First-principles data

- α-alumina, (Ga_Al + C_Al) complex, charge +3, spin 1, about C1 symmetry, nucleus: Al with 6 O at 1.82 to 1.99 Å, 1.88 Å from the atom with the most spin: r²SCAN on HSE06 geometries aluminum-27 nuclear quadrupole coupling eQV_zz/h -2.25 MHz, spin density integrated over the atom's Voronoi cell -0.008 electrons
- wurtzite aluminum nitride (P6_3mc), (N_i + B_Al) complex, charge 0, spin 1/2, about Cs symmetry, nucleus: Al with 5 N at 1.86 to 2.28 Å, 2.28 Å from the atom with the most spin, mean of 2 alike: r²SCAN on HSE06 geometries aluminum-27 nuclear quadrupole coupling eQV_zz/h 9.14 MHz, spin density integrated over the atom's Voronoi cell 0.017 electrons